Computed values

Ti3NiGe2Si2 (No. 6), Ti-site Mo (Mo_Ti) (6-fold site), 1 in every 12 substituted; DFT (PBEsol); substitution energy: 0.7 eV
Mg2SiO4 (magnesium orthosilicate) (No. 36), Mg-site Sc (Sc_Mg) (4-fold site), 1 in every 12 substituted; PET-OMat-S+D3(BJ) (machine-learned potential); substitution energy: -0.3 eV
hexagonal tungsten disilicide (No. 180), W-site Au (Au_W), 1 in every 9 substituted; DFT (PBEsol); substitution energy: 4.0 eV
WAl12 (No. 204), Al-site Cd (Cd_Al), 1 in every 24 substituted; HSE06 hybrid DFT; substitution energy: 0.9 eV
face-centered cubic zirconium, W substitutional (W_Zr), 1 in every 27 substituted; rMS-RPBEl (remark: doubtful: it includes the strain energy of another functional's geometry); substitution energy: 1.3 eV
Ti4SnC2P (No. 187), Ti-site Ta (Ta_Ti) (site 2 of 2), 1 in every 16 substituted; r2SCAN+SOC (remark: doubtful: it includes the strain energy of another functional's geometry); substitution energy: 0.5 eV
In4NP2As (P1), Pb substituting for In (site 3 of 4), 1 in 16; mBEEF (remark: doubtful: it includes the strain energy of another functional's geometry); substitution energy: 0.9 eV
Ca2HfZrSb4 (P2/m), As substituting for Sb (next to 3 Ca, 1 Hf and 2 Zr), 1 in 16; PET-OMat-S (machine-learned potential); substitution energy: -0.7 eV